First-principles data

When Al1 Ga1 In1 Sb3 (space group P3m1, trigonal) (+1.5% biaxial (0001) strain at constant perpendicular cell length) is calculated with GGA-PBE, the strain-induced change in total energy is 4.498 meV per atom and the mean in-plane stress (negative in compression) is 1.476 GPa.